amorphous HfO2 with 6.7 OH per nm², C atom (in a molecule with no bond to the surface; bonded to H and 2 C; one of 2 alike) of intact adsorbed thiophene, coverage 0.84 per nm² by r2SCAN+rVV10 (remark: one small patch, and a learned potential made the glass) => bond length d(C-H) 1.08 Å, smallest bond length d(C–C) 1.37 Å, maximum C–C bond length 1.42 Å, height above the topmost non-hydrogen atom of the adsorbate-free surface -0.1 Å